* Pt₅Zr₃ (P4/mmm, no. 123), Y_Zr (14-fold site), 1 out of 12: DFT-r2SCAN density of states within about 0.4 eV of the Fermi level 0.443 states/eV per atom
* ZnCuAs (F4̄3m, no. 216): DFT-PBEsol calculated band gap 0.00 eV
* Hf3AlC2 MAX phase (P63/mmc), neutral Hf vacancy (3-fold site), 36-atom cell, from the pure elements: DFT-HSE06 (remark: doubtful: it includes the strain energy of another functional's geometry) formation energy 6.12 eV
* CaMnFeSi2 (I-4m2): DFT-r2SCAN lattice constant a 3.867 Å, lattice constant c 10.57 Å
* MgMnBi2S4Cl2 (C2/m), (010) surface, 3.8 Å film: r²SCAN+rVV10 (remark: not the ground state) electron affinity 3.88 eV
* ordered Sn₀.₁Si₀.₉ (I4̄, no. 82), neutral Siᵢ, cell size N_atoms = 30: DD-r²SCANH calculated widest gap near the Fermi level 0.829 eV, largest spin moment on one atom 0.000 μB
* (110) Rh₂Ir₃ surface (I4/mmm, no. 139), 7.6-Å-thick slab: vdW-DF work function 5.22 eV
* AlRuSrO₆ (P312, no. 149): PBEsol+DMFT largest lasting moment of a d shell in the paramagnet 0.583 μB, largest instantaneous moment of a d shell 1.766 μB
* (001) FeNb₈ surface (Fmmm, no. 69), 6.8-Å-thick slab: MACE-MPA-0 (machine-learned potential) surface energy 2.17 J/m2
* (001) Ba₅Sb₄ surface (Cmce, no. 64), 18.0-Å-thick slab: DFT-HSE06 calculated band gap 1.10 eV
* AuTi₃C (Pm3̄m, no. 221), neutral Va_Ti, 40-atom supercell, referenced to the pure elements: DFT-HSE06 (remark: doubtful: it includes the strain energy of another functional's geometry) formation energy 4.19 eV
* CsH₄AlO₂F₄ (C2/c, no. 15), neutral Alᵢ, cell size N_atoms = 24: DFT-r2SCAN net spin moment of the cell 1 μB